Relaxed structures from a DFT study of Ru on Al's site in InAl3P4 (P-43m)

They can include metastable forms and reference structures, such as a clean host or a free molecule. Learned potentials proposed many of the starting structures, and made any amorphous part.

A periodic cell (Al17In6P24Ru, charge -1), relaxed in r2SCAN:
48
Lattice="-5.5794 -5.5794 5.5794 -5.5794 5.5794 5.5794 -5.5794 0 -11.1589" pbc="T T T"
P -7.053 -1.418 -9.675
P -7.122 1.547 -7.069
P -9.708 -1.469 -6.998
In -5.592 0.082 -5.669
Al -8.301 -2.794 -5.583
Al -8.441 2.784 -5.572
In -11.146 -5.498 -5.496
In -11.2 -0.083 -5.493
P -6.977 -1.422 -4.164
P -9.625 -4.031 -4.085
P -9.729 1.431 -4.102
P -12.615 -1.558 -3.994
Ru -11.161 -2.89 -2.787
Al -8.353 -0.03 -2.808
Al -2.791 0.019 -2.789
Al -11.164 2.794 -2.789
P -9.702 -1.56 -1.586
P -6.983 -4.124 -1.465
P -4.115 -1.456 -1.461
P -12.596 1.43 -1.474
P -7.043 1.463 -1.473
P -9.688 4.157 -1.487
Al -8.353 -2.788 -0.051
In -11.117 -0.084 -0.09
In -5.597 -0.002 -0.015
Al -8.379 2.807 -0.019
P -9.689 -4.111 1.428
P -12.613 -1.464 1.419
P -7.043 -1.458 1.449
P -9.698 1.43 1.416
P -4.179 1.455 1.468
P -7.044 4.128 1.46
Al -11.156 -2.788 2.767
Al -5.589 -2.788 2.812
Al -13.899 0.026 2.758
Al -8.371 0.002 2.79
Al -2.843 0.025 2.825
Al -11.133 2.792 2.753
Al -5.61 2.792 2.827
P -9.696 -1.464 4.127
P -7.054 -4.109 4.154
P -7.042 1.428 4.165
P -4.182 4.154 4.162
Al -8.388 -2.787 5.633
In -11.14 -0.004 5.588
Al -8.362 2.805 5.601
P -9.702 1.463 7.053
Al -8.387 -0.029 8.385

A periodic cell (Al17In6P24Ru, charge -1, atomic moments summing to 1.3 μB), relaxed in r2SCAN:
48
Lattice="-5.5794 -5.5794 5.5794 -5.5794 5.5794 5.5794 -5.5794 0 -11.1589" pbc="T T T"
P -7.028 -1.421 -9.696
Al -8.357 0.058 -8.357
P -9.67 -1.443 -7.037
P -7.05 1.559 -7.035
In -11.125 -5.525 -5.553
Al -8.33 -2.805 -5.606
In -5.612 0.055 -5.61
Al -8.411 2.775 -5.55
P -9.694 -4.021 -4.122
P -7.015 -1.455 -4.139
P -9.734 1.417 -4.105
Ru -11.163 -2.792 -2.789
Al -13.927 -0.055 -2.796
Al -8.393 -0.056 -2.784
Al -2.791 0.002 -2.79
Al -11.162 2.788 -2.791
Al -5.614 2.792 -2.806
P -9.695 -1.561 -1.457
P -4.12 -1.458 -1.451
P -12.588 1.418 -1.472
P -7.061 1.442 -1.464
P -9.713 4.154 -1.464
P -7.022 -4.115 -1.438
Al -8.35 -2.788 0.034
In -11.13 -0.066 -0.028
In -5.593 -0.002 -0.004
Al -8.384 2.802 -0.015
P -9.705 1.45 1.441
P -4.142 1.464 1.438
P -9.71 -4.124 1.466
P -7.017 -1.454 1.485
P -12.649 -1.438 1.457
P -7.038 4.124 1.451
Al -5.551 -2.788 2.806
Al -8.37 0.009 2.791
Al -13.965 0.058 2.778
Al -11.155 2.788 2.784
Al -5.588 2.786 2.798
P -7.032 -4.125 4.115
P -9.724 -1.457 4.094
P -7.036 1.449 4.143
P -4.145 4.121 4.137
Al -8.39 -2.789 5.547
In -5.607 -0.068 5.605
In -11.147 -0.002 5.577
Al -8.358 2.801 5.599
P -7.047 -1.559 7.037
P -9.684 1.441 7.045

A periodic cell (Al17In6P24Ru, charge +1), relaxed in r2SCAN:
48
Lattice="-5.5794 -5.5794 5.5794 -5.5794 5.5794 5.5794 -5.5794 0 -11.1589" pbc="T T T"
P -6.992 1.506 -7.077
Al -8.372 -2.749 -5.587
In -11.145 0.001 -5.587
In -5.55 0.001 -5.583
Al -8.369 2.829 -5.569
P -9.759 -4.067 -4.073
P -12.562 -1.504 -4.07
P -7.033 -1.442 -4.135
P -9.704 1.463 -4.137
Ru -11.164 -2.786 -2.783
Al -13.95 0.01 -2.755
Al -8.368 0.013 -2.827
Al -2.79 -0.003 -2.79
Al -11.163 2.796 -2.79
Al -5.586 2.785 -2.774
P -7.02 -4.125 -1.451
P -9.755 -1.505 -1.508
P -4.121 -1.463 -1.463
P -7.053 1.443 -1.454
P -9.701 4.115 -1.455
P -15.286 -1.445 -1.446
P -12.621 1.464 -1.439
Al -8.366 -2.825 0.003
In -11.175 0.001 0.005
In -5.583 -0.014 -0.015
In -0.028 0.002 0.001
Al -8.367 2.784 0.007
P -7.045 -1.459 1.439
P -9.71 -4.12 1.463
P -1.461 -1.46 1.454
P -12.622 -1.438 1.471
P -9.697 1.438 1.45
P -4.142 1.453 1.451
P -7.037 4.12 1.461
Al -5.576 -2.795 2.771
Al -13.953 0.01 2.829
Al -8.37 -0.018 2.789
Al -2.791 0.008 2.753
Al -11.153 2.786 2.779
Al -5.589 2.786 2.8
P -7.03 -4.121 4.117
P -9.693 -1.464 4.137
P -4.122 -1.442 4.111
P -7.044 1.437 4.13
Al -8.372 -2.826 5.578
In -11.154 -0.014 5.587
Al -8.373 2.782 5.574
P -9.689 1.441 7.033

A periodic cell (Al17In6P24Ru, charge +3), relaxed in r2SCAN:
48
Lattice="-5.5794 -5.5794 5.5794 -5.5794 5.5794 5.5794 -5.5794 0 -11.1589" pbc="T T T"
P -7.009 1.565 -7.111
Al -8.374 -2.719 -5.612
In -11.119 0.019 -5.584
In -5.506 -0.011 -5.536
Al -8.384 2.857 -5.529
P -7.052 -1.427 -4.129
P -9.711 1.475 -4.124
P -12.619 4.116 -4.115
P -9.753 -4.003 -4.017
P -12.603 -1.511 -4.032
Ru -11.172 -2.759 -2.774
Al -8.355 0.049 -2.82
Al -2.792 -0.006 -2.781
Al -11.168 2.798 -2.779
Al -5.594 2.803 -2.75
Al -13.985 0.046 -2.741
P -7.044 -4.099 -1.456
P -9.738 -1.505 -1.522
P -4.113 -1.457 -1.456
P -15.29 -1.435 -1.432
P -12.633 1.478 -1.437
P -7.045 1.455 -1.44
P -9.715 4.113 -1.443
Al -8.352 -2.814 0.03
In -11.22 0.019 0.021
In -5.583 -0.011 -0.013
In -0.084 -0.017 -0.028
Al -8.367 2.784 0.015
P -7.043 -1.442 1.448
P -9.715 -4.088 1.483
P -12.63 -1.427 1.493
P -9.685 1.431 1.452
P -4.126 1.476 1.48
P -7.053 4.124 1.472
Al -2.797 -0.012 2.744
Al -5.583 -2.776 2.765
Al -8.381 -0.037 2.8
Al -11.148 2.788 2.779
Al -5.612 2.783 2.818
Al -13.958 -0.007 2.86
P -7.036 -4.087 4.117
P -9.711 -1.45 4.148
P -4.131 -1.431 4.108
P -7.077 1.429 4.147
Al -8.402 -2.817 5.565
In -11.172 -0.009 5.598
Al -8.389 2.78 5.589
P -9.715 1.452 7.038

A periodic cell (Al17In6P24Ru, charge +3, atomic moments summing to 1.4 μB), relaxed in r2SCAN:
48
Lattice="-5.5794 -5.5794 5.5794 -5.5794 5.5794 5.5794 -5.5794 0 -11.1589" pbc="T T T"
P -6.968 1.535 -7.096
P -9.713 4.131 -7.024
Al -8.346 -2.726 -5.614
In -11.118 0.017 -5.608
In -5.509 -0.024 -5.56
Al -8.395 2.855 -5.546
P -12.566 -1.503 -4.055
P -7.033 -1.446 -4.134
P -9.698 1.456 -4.132
P -9.784 -4.038 -4.049
Ru -11.165 -2.771 -2.784
Al -8.341 0.028 -2.837
Al -2.788 -0.021 -2.791
Al -11.16 2.789 -2.791
Al -5.59 2.787 -2.76
Al -13.982 0.026 -2.741
P -7.024 -4.11 -1.467
P -9.755 -1.504 -1.517
P -4.116 -1.462 -1.462
P -9.701 4.102 -1.457
P -7.046 1.44 -1.447
P -12.625 1.459 -1.445
Al -8.341 -2.835 0.024
In -11.2 0.02 0.027
In -5.575 -0.018 -0.012
In -0.073 -0.022 -0.026
Al -8.356 2.776 0.013
P -7.039 -1.454 1.439
P -9.681 1.429 1.448
P -9.708 -4.103 1.472
P -12.622 -1.44 1.476
P -4.134 1.466 1.469
P -7.039 4.12 1.459
Al -2.807 -0.022 2.726
Al -5.573 -2.793 2.757
Al -8.37 -0.031 2.789
Al -11.133 2.783 2.775
Al -5.608 2.781 2.803
Al -13.934 -0.018 2.857
P -7.034 -4.102 4.106
P -9.699 -1.457 4.136
P -4.123 -1.447 4.107
P -7.058 1.427 4.133
Al -8.399 -2.835 5.554
In -11.163 -0.018 5.582
Al -8.382 2.775 5.566
P -9.695 1.44 7.026
P -7.038 4.107 7.037

A periodic cell (Al17In6P24Ru, charge -3), relaxed in r2SCAN:
48
Lattice="-5.5794 -5.5794 5.5794 -5.5794 5.5794 5.5794 -5.5794 0 -11.1589" pbc="T T T"
P -7.019 -1.388 -9.68
Al -8.335 0.12 -8.323
P -9.63 -1.437 -7.029
P -7.042 1.635 -7.041
Al -8.324 -2.855 -5.591
In -5.674 0.104 -5.612
Al -8.43 2.726 -5.552
In -11.082 -5.475 -5.527
In -11.205 -0.13 -5.53
P -9.714 -3.94 -4.096
P -7.025 -1.465 -4.128
P -9.755 1.384 -4.083
Al -5.589 -2.774 -2.778
Ru -11.17 -2.747 -2.78
Al -13.901 -0.112 -2.812
Al -2.801 0.016 -2.78
Al -11.169 2.773 -2.782
Al -5.656 2.813 -2.815
Al -8.435 -0.112 -2.75
P -12.579 1.385 -1.48
P -7.093 1.455 -1.459
P -9.741 4.19 -1.46
P -7.03 -4.092 -1.408
P -9.69 -1.618 -1.427
P -4.127 -1.442 -1.428
In -11.123 -0.123 -0.033
In -5.614 0.025 0.011
Al -8.417 2.831 -0.02
Al -8.355 -2.749 0.076
P -9.725 1.476 1.448
P -4.146 1.491 1.43
P -7.051 4.14 1.45
P -9.726 -4.113 1.487
P -12.704 -1.432 1.465
P -7.001 -1.429 1.536
Al -5.528 -2.767 2.834
Al -14.003 0.12 2.764
Al -8.377 0.053 2.802
Al -5.591 2.805 2.801
P -7.034 -4.116 4.113
P -9.757 -1.432 4.063
P -4.152 4.115 4.147
P -7.03 1.474 4.156
Al -8.401 -2.748 5.522
In -11.142 0.023 5.587
Al -8.341 2.829 5.621
P -7.065 -1.617 7.023
P -9.668 1.454 7.06

A periodic cell (Al17In6P24Ru, charge -3, atomic moments summing to 1.3 μB), relaxed in r2SCAN:
48
Lattice="-5.5794 -5.5794 5.5794 -5.5794 5.5794 5.5794 -5.5794 0 -11.1589" pbc="T T T"
P -7.041 -1.427 -9.688
Al -8.38 0.024 -8.304
P -7.079 1.507 -7.059
P -9.705 -1.477 -7.002
Al -8.346 -2.841 -5.558
In -5.645 0.047 -5.638
Al -8.395 2.737 -5.6
In -11.094 -5.532 -5.525
In -11.215 -0.073 -5.509
P -9.663 -4.072 -4.1
P -7.024 -1.455 -4.118
P -9.724 1.433 -4.105
P -12.583 -1.543 -4.038
Ru -11.163 -2.893 -2.789
Al -5.589 -2.783 -2.792
Al -8.404 -0.043 -2.752
Al -2.792 0.023 -2.789
Al -11.162 2.775 -2.789
P -7.028 -4.122 -1.452
P -9.732 -1.547 -1.545
P -4.126 -1.441 -1.451
P -12.597 1.431 -1.472
P -7.039 1.478 -1.466
P -9.7 4.149 -1.47
In -11.098 -0.074 -0.075
Al -8.397 -2.742 -0.042
In -5.598 0.019 0.005
Al -8.386 2.812 -0.011
P -9.701 -4.124 1.434
P -12.615 -1.473 1.42
P -7.04 -1.448 1.473
P -9.715 1.471 1.453
P -4.135 1.457 1.456
P -7.037 4.141 1.451
Al -13.942 0.023 2.726
Al -11.16 -2.778 2.759
Al -5.584 -2.782 2.821
Al -8.37 0.035 2.79
Al -5.577 2.796 2.794
P -7.044 -4.123 4.147
P -9.7 -1.45 4.107
P -7.026 1.47 4.129
P -4.137 4.121 4.116
Al -8.344 -2.742 5.625
In -11.143 0.018 5.571
Al -8.355 2.812 5.593
P -9.704 1.476 7.044
Al -8.336 -0.043 8.331

A periodic cell (Al17In6P24Ru, charge -2, atomic moments summing to 0.7 μB), relaxed in r2SCAN:
48
Lattice="-5.5794 -5.5794 5.5794 -5.5794 5.5794 5.5794 -5.5794 0 -11.1589" pbc="T T T"
P -7.027 -1.4 -9.681
Al -8.37 0.076 -8.328
P -9.666 -1.448 -7.023
P -7.104 1.586 -7.014
Al -8.289 -2.816 -5.613
In -5.625 0.09 -5.634
In -11.107 -5.488 -5.522
In -11.202 -0.103 -5.516
Al -8.446 2.762 -5.536
P -9.631 -3.993 -4.134
P -12.595 -1.597 -4.06
P -6.995 -1.444 -4.144
P -9.745 1.404 -4.08
Ru -11.159 -2.906 -2.787
Al -13.915 -0.08 -2.802
Al -8.399 -0.082 -2.769
Al -2.79 0.019 -2.785
Al -11.159 2.789 -2.784
Al -5.61 2.799 -2.809
P -9.718 -1.603 -1.514
P -12.57 1.405 -1.486
P -7.067 1.452 -1.467
P -9.705 4.176 -1.471
P -7.004 -4.103 -1.44
P -4.115 -1.445 -1.442
In -11.105 -0.103 -0.061
Al -8.361 -2.762 0.002
In -5.598 0.015 0
Al -8.39 2.817 -0.018
P -12.647 -1.444 1.448
P -9.706 1.452 1.434
P -4.152 1.476 1.448
P -9.7 -4.111 1.458
P -7.018 -1.447 1.484
P -7.039 4.139 1.452
Al -5.55 -2.78 2.816
Al -8.366 0.025 2.795
Al -13.943 0.076 2.758
Al -11.142 2.8 2.778
Al -5.594 2.799 2.81
P -7.036 -4.111 4.13
P -9.715 -1.452 4.1
P -7.029 1.452 4.157
P -4.159 4.131 4.151
Al -8.373 -2.761 5.586
In -11.135 0.013 5.581
Al -8.345 2.816 5.61
P -9.673 1.451 7.056

A periodic cell (Al17In6P24Ru, charge -2, atomic moments summing to 2 μB), relaxed in r2SCAN:
48
Lattice="-5.5794 -5.5794 5.5794 -5.5794 5.5794 5.5794 -5.5794 0 -11.1589" pbc="T T T"
Al -8.361 0.01 -8.326
P -7.03 1.476 -7.059
P -9.707 -1.47 -7.021
Al -8.38 -2.831 -5.557
In -5.634 0.013 -5.607
Al -8.362 2.746 -5.601
P -9.711 -4.104 -4.099
P -12.603 -1.484 -4.098
P -7.042 -1.464 -4.111
P -9.713 1.449 -4.116
Ru -11.161 -2.798 -2.79
Al -5.598 -2.791 -2.783
Al -8.395 -0.018 -2.762
Al -2.791 0.014 -2.789
Al -11.163 2.782 -2.789
P -9.713 -1.487 -1.481
P -4.128 -1.451 -1.456
P -12.61 1.448 -1.461
P -7.032 1.47 -1.458
P -9.704 4.133 -1.459
P -7.042 -4.131 -1.445
Al -8.392 -2.759 -0.015
In -16.685 0.014 0.024
In -11.126 -0.034 -0.036
In -5.589 0.007 0.004
Al -8.377 2.802 -0.005
P -9.707 -4.133 1.443
P -12.614 -1.468 1.438
P -4.121 1.448 1.448
P -7.037 -1.45 1.472
P -1.458 -1.443 1.458
P -9.713 1.472 1.46
P -7.032 4.132 1.456
Al -13.96 0.01 2.747
Al -11.158 -2.785 2.768
Al -5.585 -2.787 2.811
Al -8.371 0.023 2.79
Al -5.567 2.787 2.784
P -7.037 -4.132 4.138
P -9.702 -1.454 4.108
P -7.029 1.47 4.122
P -4.12 4.112 4.11
Al -8.349 -2.759 5.598
In -11.15 0.006 5.571
In -5.611 -0.034 5.612
Al -8.364 2.801 5.586
P -9.71 1.468 7.038
Al -8.347 -0.019 8.341

A periodic cell (Al17In6P24Ru, atomic moments summing to 0.7 μB), relaxed in r2SCAN:
48
Lattice="-5.5794 -5.5794 5.5794 -5.5794 5.5794 5.5794 -5.5794 0 -11.1589" pbc="T T T"
P -7.072 1.528 -7.077
P -9.708 -1.458 -7.019
Al -8.332 -2.774 -5.586
In -5.571 0.05 -5.638
Al -8.41 2.805 -5.57
In -11.166 -5.527 -5.523
In -11.179 -0.048 -5.532
P -6.997 -1.43 -4.156
P -9.672 -4.049 -4.075
P -9.719 1.445 -4.119
P -12.617 -1.526 -4.034
Ru -11.164 -2.825 -2.789
Al -13.969 -0.005 -2.758
Al -8.353 -0.006 -2.822
Al -2.79 0.007 -2.79
Al -11.162 2.798 -2.79
P -6.997 -4.127 -1.461
P -9.704 -1.533 -1.546
P -4.117 -1.459 -1.462
P -12.604 1.446 -1.458
P -7.044 1.455 -1.469
P -9.691 4.137 -1.473
In -11.138 -0.049 -0.052
Al -8.349 -2.808 -0.022
In -5.593 -0.009 -0.017
Al -8.371 2.794 -0.009
P -9.696 -4.117 1.44
P -12.611 -1.455 1.439
P -7.041 -1.459 1.448
P -9.697 1.43 1.429
P -1.47 -1.438 1.471
P -4.168 1.451 1.461
P -7.04 4.123 1.461
Al -11.156 -2.793 2.781
Al -5.587 -2.792 2.798
Al -13.916 0.013 2.789
Al -8.37 -0.008 2.79
Al -2.825 0.013 2.791
Al -11.139 2.789 2.763
Al -5.603 2.788 2.818
P -7.046 -4.116 4.141
P -9.698 -1.464 4.13
P -7.044 1.43 4.154
P -4.165 4.148 4.156
Al -8.392 -2.808 5.604
In -11.146 -0.009 5.589
Al -8.37 2.793 5.591
P -9.7 1.454 7.048

A periodic cell (Al17In6P24Ru, charge +2, atomic moments summing to 0.7 μB), relaxed in r2SCAN:
48
Lattice="-5.5794 -5.5794 5.5794 -5.5794 5.5794 5.5794 -5.5794 0 -11.1589" pbc="T T T"
P -7.001 1.528 -7.096
Al -8.368 -2.735 -5.607
In -11.126 0.003 -5.593
In -5.524 -0.006 -5.569
Al -8.376 2.841 -5.551
P -9.75 -4.042 -4.052
P -12.583 -1.515 -4.053
P -7.039 -1.439 -4.14
P -9.706 1.463 -4.134
Ru -11.164 -2.779 -2.783
Al -8.354 0.029 -2.832
Al -2.788 -0.012 -2.791
Al -11.163 2.795 -2.789
Al -5.583 2.788 -2.765
Al -13.966 0.027 -2.747
P -7.024 -4.12 -1.459
P -9.737 -1.514 -1.523
P -4.116 -1.466 -1.465
P -7.046 1.445 -1.453
P -9.704 4.109 -1.454
P -15.285 -1.443 -1.44
P -12.622 1.465 -1.442
Al -8.351 -2.832 0.015
In -11.195 0.005 0.01
In -5.579 -0.017 -0.019
In -0.055 -0.008 -0.013
Al -8.362 2.779 0.007
P -7.041 -1.456 1.438
P -9.688 1.428 1.445
P -9.709 -4.112 1.468
P -12.622 -1.439 1.479
P -4.137 1.458 1.459
P -7.039 4.116 1.462
Al -2.792 -0.005 2.739
Al -5.578 -2.793 2.761
Al -13.95 -0.003 2.843
Al -8.371 -0.03 2.789
Al -11.147 2.783 2.773
Al -5.595 2.781 2.806
P -7.029 -4.113 4.111
P -9.695 -1.461 4.139
P -4.123 -1.443 4.102
P -7.053 1.426 4.136
Al -8.386 -2.834 5.565
In -11.159 -0.016 5.589
Al -8.377 2.777 5.573
P -9.695 1.442 7.031
P -7.038 4.112 7.033

A periodic cell (Al35In12P48Ru, charge -1, atomic moments summing to 1.3 μB), relaxed in r2SCAN:
96
Lattice="5.5794 11.1589 5.5794 5.5794 5.5794 -11.1589 -5.5794 11.1589 -5.5794" pbc="T T T"
Al 2.772 16.784 -13.964
Al 2.787 11.162 -13.947
Al 0.002 13.98 -13.948
Al 2.771 22.253 -13.932
P 4.115 12.618 -12.612
P 1.452 15.315 -12.611
P 4.105 23.764 -12.623
In 0.005 11.174 -11.168
Al 2.78 13.954 -11.167
In -0.032 16.798 -11.186
In 5.577 22.332 -11.152
In 5.542 11.11 -11.14
Al 2.805 19.528 -11.136
P 4.129 9.604 -9.703
P 1.477 12.603 -9.701
P 7.034 12.575 -9.699
P -1.45 15.289 -9.709
P 4.132 15.267 -9.704
P 1.465 18.184 -9.69
P 4.139 20.868 -9.69
P 7.037 23.789 -9.696
Al 2.809 5.627 -8.35
Ru 5.58 8.361 -8.369
Al 2.811 11.097 -8.392
Al 0.012 13.943 -8.389
Al 5.582 13.916 -8.37
Al 2.791 16.72 -8.371
Al 0.004 19.523 -8.372
Al 5.58 19.527 -8.37
Al 2.793 22.321 -8.37
P -1.445 12.614 -7.065
P 7.021 20.866 -7.051
P 4.115 7.127 -7.037
P 7.038 9.592 -7.042
P 1.443 9.698 -7.031
P 4.126 12.578 -7.043
P 1.464 15.265 -7.033
P 7.031 15.269 -7.036
P 4.118 18.189 -7.043
P 1.455 20.864 -7.033
P 4.121 23.792 -7.043
Al 2.791 2.8 -5.579
In 0.002 5.592 -5.58
Al -2.793 8.38 -5.579
Al 2.771 8.364 -5.562
In 5.616 11.101 -5.611
In -0.004 11.163 -5.587
Al -2.774 13.945 -5.601
Al 2.801 13.919 -5.586
Al 8.38 13.956 -5.57
In 0.008 16.734 -5.582
In 5.58 16.737 -5.581
Al 2.793 19.526 -5.583
Al 8.357 19.535 -5.598
P 1.443 7.036 -4.098
P -1.464 9.719 -4.124
P 4.128 9.7 -4.121
P 1.464 12.604 -4.117
P 7.037 12.611 -4.13
P -4.109 12.712 -4.112
P -1.438 15.274 -4.133
P 4.125 15.272 -4.13
P 9.709 15.317 -4.126
P 1.461 18.196 -4.121
P 7.029 18.197 -4.132
P 4.128 20.865 -4.136
Al 2.784 5.568 -2.789
Al -0.017 8.372 -2.783
Al 2.795 11.142 -2.787
Al 0.005 13.942 -2.788
Al 5.589 13.947 -2.791
Al 2.791 16.729 -2.792
Al -0.004 19.523 -2.781
Al 5.579 19.526 -2.795
Al 2.79 22.311 -2.796
P 1.452 4.124 -1.46
P 4.124 7.029 -1.462
P 4.117 12.619 -1.46
P 7.039 15.296 -1.459
P 4.113 18.199 -1.462
P 1.446 20.873 -1.451
P 1.456 9.69 -1.446
P -1.448 12.618 -1.449
P 1.453 15.285 -1.449
In 0.03 0.068 0.031
Al 2.782 8.339 0.008
In 0.001 11.155 0.001
In 5.574 11.16 0
Al 2.789 13.949 0.005
P 4.122 9.689 1.45
P 1.461 12.608 1.461
P 7.035 12.616 1.453
P 4.124 15.289 1.451
Al 2.792 11.143 2.791
Al 5.577 13.948 2.79
P 4.114 12.613 4.109

A periodic cell (Al35In12P48Ru, charge +1), relaxed in r2SCAN:
96
Lattice="5.5794 11.1589 5.5794 5.5794 5.5794 -11.1589 -5.5794 11.1589 -5.5794" pbc="T T T"
P 1.402 18.252 -15.233
Al 2.783 16.742 -13.915
P 4.121 12.61 -12.613
P 1.449 15.277 -12.607
P 4.105 23.76 -12.617
In -0.002 11.167 -11.159
In 0.019 16.75 -11.152
Al 2.786 19.505 -11.155
Al 2.794 13.949 -11.149
P 1.471 12.6 -9.692
P 7.037 12.632 -9.699
P -1.457 15.291 -9.712
P 4.126 15.292 -9.706
P 1.456 18.201 -9.689
P 4.118 20.863 -9.716
P 4.199 9.648 -9.642
Al -0.009 8.378 -8.366
Ru 5.582 8.358 -8.361
Al 0.004 13.955 -8.361
Al 5.582 13.967 -8.367
Al 2.796 16.739 -8.362
Al 5.582 19.53 -8.367
Al 2.792 22.309 -8.369
Al 5.58 25.099 -8.369
Al 2.803 11.161 -8.331
P 4.174 7.087 -7.081
P 6.969 9.655 -7.087
P 1.451 9.711 -7.033
P -1.474 12.623 -7.027
P 4.125 12.636 -7.035
P 1.455 15.291 -7.029
P 7.038 15.292 -7.029
P 4.115 18.211 -7.035
P 1.456 20.869 -7.03
P 7.046 20.863 -7.016
P 4.117 23.779 -7.04
Al -2.792 8.375 -5.573
Al 2.795 8.41 -5.576
In 0.002 11.179 -5.574
In 5.562 11.174 -5.579
Al 8.366 13.947 -5.585
Al -2.792 13.992 -5.583
Al 2.791 13.965 -5.571
In 0.004 16.759 -5.579
In 5.576 16.753 -5.588
In 11.136 16.753 -5.583
Al 2.785 19.536 -5.571
Al 8.376 19.503 -5.575
P 1.466 7.045 -4.141
P -1.467 9.727 -4.125
P 4.134 9.712 -4.118
P 1.465 12.624 -4.122
P 7.045 12.608 -4.128
P -1.447 15.288 -4.124
P 4.133 15.297 -4.125
P 9.71 15.278 -4.13
P 1.459 18.201 -4.111
P 7.033 18.206 -4.117
P 4.125 20.872 -4.123
Al 2.794 5.591 -2.796
Al 0.004 8.385 -2.791
Al 5.582 8.376 -2.777
Al 2.794 11.169 -2.785
Al 0.012 13.956 -2.789
Al 5.585 13.957 -2.797
Al 2.791 16.738 -2.786
Al 8.374 16.739 -2.823
Al -0.012 19.528 -2.789
Al 2.784 22.317 -2.789
P 1.45 4.136 -1.464
P 4.116 7.045 -1.459
P 1.456 9.716 -1.455
P -1.456 12.628 -1.461
P 4.13 12.627 -1.46
P 1.456 15.289 -1.451
P 7.048 15.301 -1.461
P 4.116 18.206 -1.457
P 1.446 20.871 -1.442
In 0.023 5.595 0.001
Al 2.792 8.382 -0.002
In 0.004 11.172 0.005
In 5.58 11.168 0.001
Al 2.795 13.955 -0.002
Al 8.368 13.952 -0.004
In 0.003 16.745 0.001
In 5.574 16.748 -0.008
P 4.124 9.712 1.456
P 1.463 12.627 1.457
P 7.041 12.621 1.458
P 4.128 15.291 1.45
P 1.463 18.196 1.462
Al 2.783 5.579 2.758
Al 2.784 11.16 2.785
Al 5.582 13.956 2.776
Al 2.79 16.73 2.792
P 4.123 12.627 4.109

A periodic cell (Al35In12P48Ru, charge -2, atomic moments summing to 1.9 μB), relaxed in r2SCAN:
96
Lattice="5.5794 11.1589 5.5794 5.5794 5.5794 -11.1589 -5.5794 11.1589 -5.5794" pbc="T T T"
P 1.458 18.217 -15.249
Al 0.001 13.961 -13.948
Al 2.769 22.282 -13.917
P 1.451 15.294 -12.614
P 4.11 18.192 -12.622
In 0.014 11.161 -11.163
Al -2.788 13.942 -11.15
Al 2.778 13.948 -11.173
In -0.051 16.77 -11.198
Al 2.766 19.556 -11.181
In 5.566 22.325 -11.158
Al 2.815 8.395 -11.133
In 5.53 11.118 -11.126
P 4.133 9.661 -9.671
P 1.462 12.617 -9.702
P 7.034 12.595 -9.702
P -1.459 15.272 -9.693
P 4.127 15.273 -9.71
P 1.454 18.185 -9.717
P 7.037 18.181 -9.693
P 4.128 20.858 -9.699
P 7.036 23.769 -9.699
Al 0.017 8.357 -8.372
Ru 5.58 8.359 -8.37
Al 2.81 11.122 -8.404
Al -0.003 13.935 -8.383
Al 5.58 13.927 -8.371
Al 2.778 16.728 -8.386
Al 5.58 19.533 -8.369
Al 2.789 22.313 -8.372
Al 2.809 5.584 -8.327
P 4.122 7.061 -7.069
P 7.029 9.662 -7.066
P -1.449 12.609 -7.051
P 1.459 9.693 -7.035
P 4.122 12.597 -7.042
P 1.455 15.269 -7.04
P 7.032 15.272 -7.032
P 4.121 18.181 -7.049
P 9.701 18.183 -7.023
P 1.45 20.854 -7.035
P 7.035 20.853 -7.04
P 4.123 23.772 -7.038
In 0.011 5.584 -5.57
Al 2.807 8.325 -5.601
In 0 11.147 -5.592
In 5.626 11.12 -5.618
Al -2.806 13.903 -5.558
Al 2.796 13.927 -5.59
Al 8.381 13.952 -5.564
In -0.008 16.724 -5.582
In 5.589 16.742 -5.571
Al 2.795 19.517 -5.587
In -5.529 11.19 -5.542
P 1.461 7.027 -4.102
P -1.443 9.687 -4.131
P 4.128 9.696 -4.142
P 1.46 12.605 -4.121
P 7.036 12.619 -4.115
P -1.456 15.274 -4.127
P 4.122 15.27 -4.128
P 9.71 15.295 -4.124
P 1.46 18.186 -4.129
P 7.049 18.183 -4.119
P 4.134 20.849 -4.134
Al 0 2.777 -2.769
Al 2.776 5.551 -2.778
Al -0.006 8.351 -2.791
Al 5.578 8.358 -2.809
Al 2.794 11.132 -2.802
Al -2.808 11.166 -2.829
Al -0.011 13.937 -2.793
Al 5.581 13.938 -2.785
Al 2.789 16.724 -2.791
Al 0.009 19.521 -2.786
Al 2.801 22.301 -2.791
P -1.462 7.037 -1.463
P 4.119 7.029 -1.464
P 1.451 9.692 -1.454
P 4.107 12.61 -1.463
P 1.449 15.275 -1.452
P -1.46 18.203 -1.465
P 4.122 18.186 -1.463
P 1.463 20.849 -1.467
P 1.45 4.112 -1.436
P 7.021 15.264 -1.444
Al 2.778 8.348 0.004
In -0.011 11.164 -0.011
In 5.575 11.16 -0.002
Al 2.785 13.941 0.008
Al 2.792 19.522 -0.001
P 4.126 9.689 1.45
P 7.036 12.604 1.462
P 4.13 15.273 1.455
Al 2.802 11.147 2.803
Al 2.792 16.73 2.793
